Computed values

According to r2SCAN+rVV10, the reaction H2 → H* + H* (dissociative adsorption) on bare β-Ga2O3(010) (1.37 nm² cell) has a q_B(reacting Ga, TS) of 1.86 e and a q_B(reacting O, TS) of -1.23 e.
According to r2SCAN+rVV10, the etch step (*Sb)2(*SbF)GaF → the surface without it + GaF(g) (GaF leaving; once the site has reacted with 1 F2) on clean GaSb(110) (surface area of 1.58 nm² per cell) (remark: it's only for a move to another site; the saddle may be that of another motion) has a Bader atomic charge of the reacting gallium atom in the transition-state structure of 0.69 e.
At the r2SCAN+rVV10 level, the etch step *Ga + *NH2 + HCl(g) + H2O(g) → *Ga-Cl + H2O(g) + NH3(g) (HCl turning NH2 into NH3, with H2O as the proton's relay) on (10-10) surface of GaN with one NH₂ bonded to each outermost gallium atom and one H to each outermost nitrogen atom (simulation cell of 0.99 nm²) (remark: the saddle covers only a later part of the step; charges from the smooth valence density) shows an AIM atomic charge of the reacting Ga at the TS geometry of 1.65 e, an AIM atomic charge of the reacting N at the TS geometry of -1.28 e, an AIM atomic charge of the reacting Cl at the TS geometry of -0.73 e and an AIM atomic charge of the reacting O at the TS geometry of -1.30 e.
At the r2SCAN+rVV10 level, the etch step *GaBr2 + HBr(g) → *GaBr2-Br + H (on 1 P), where Br is shared with Ga (HBr splitting its H-Br bond; once the site has reacted with 2 HBr) on bare GaP(110) (1.25 nm² cell) (remark: the saddle covers only a later part of the step) shows a Bader atomic charge of the reacting gallium atom in the transition-state structure of 1.25 e, a Bader atomic charge of the reacting phosphorus atom in the transition-state structure of -0.12 e, a Bader atomic charge of the reacting bromine atom in the transition-state structure of -0.60 e and a Bader atomic charge of the reacting hydrogen atom in the transition-state structure of -0.45 e.